First-principles data

r²SCAN + SOC predicts that electrons in BiN2F3 [P21/m] has a Seebeck coefficient α for a doping density of 1e+18/cm³ at 300 K of -685 μV/K, a Seebeck coefficient α for a doping density of 1e+19/cm³ at 300 K of -487 μV/K, a Seebeck coefficient α for a doping density of 1e+20/cm³ at 300 K of -291 μV/K and a Seebeck coefficient α for a doping density of 1e+21/cm³ at 300 K of -109 μV/K.